Calculated properties

formula	case	theory	remark	result
gaseous SnMe2I2⁻	doublet, anion of: diiododimethyltin	ωB97X-D3(BJ)	-	E$_{ZPE}$ 1.975 eV
gaseous Cu(OEt)	name: ethoxocopper	ωB97X-D3(BJ)	-	E$_{ZPE}$ 1.888 eV
gaseous Rh(dmae)⁻	quartet, anion of: (2-dimethylaminoethoxo)rhodium	ωB97X-D3(BJ)	a ground state's spin is unsure	E$_{ZPE}$ 3.904 eV
gaseous MoCp⁺	triplet, cation of: (cyclopentadienyl)molybdenum	ωB97X-D3(BJ)	-	E$_{ZPE}$ 2.281 eV
gaseous ScCl2(NHMe)⁻	doublet, anion of: dichloro(methylamido)scandium	ωB97X-D3(BJ)	-	E$_{ZPE}$ 1.478 eV
gaseous CuCl(SMe2)	name: chloro(dimethyl sulfide)copper	ωB97X-D3(BJ)	-	E$_{ZPE}$ 2.163 eV
gaseous Hf(EtCp)(NMe2)3	name: tris(dimethylamido)(ethylcyclopentadienyl)hafnium	ωB97X-D3(BJ)	-	E$_{ZPE}$ 10.561 eV
gaseous c-C2H4O⁺	doublet, cation of: ethylene oxide	ωB97X-D3(BJ)	-	E$_{ZPE}$ 1.494 eV; min. harmonic vib. freq. 564 1/cm; highest harmonic vibrational frequency 3202 1/cm
gaseous RhBr(CO)	name: bromo(carbonyl)rhodium	ωB97X-D3(BJ)	-	E$_{ZPE}$ 0.233 eV; min. harmonic vib. freq. 54 1/cm; highest harmonic vibrational frequency 2194 1/cm
gaseous PMe2(NHtBu)⁺	doublet, cation of: (tert-butylamino)dimethylphosphine	ωB97X-D3(BJ)	-	E$_{ZPE}$ 5.884 eV
gaseous As4⁺	doublet, cation of: tetraarsenic	ωB97X-D3(BJ)	-	E$_{ZPE}$ 0.098 eV
gaseous ZrCpCl2	name: dichloro(cyclopentadienyl)zirconium	ωB97X-D3(BJ)	-	E$_{ZPE}$ 2.375 eV